* WS2, freestanding sheet, +2% biaxial strain in its plane: DFT (PBE) strain energy 12.15 meV atom⁻¹, average in-plane stress (tensile positive) 3.273 N/m
* ThPd2Si2 (space group I4/mmm), +0.8% biaxial strain in the (001) plane: SevenNet-l3i5 (machine-learned potential) strain energy 1.110 meV atom⁻¹, average of the two in-plane principal stresses (tension taken as positive) 1.206 GPa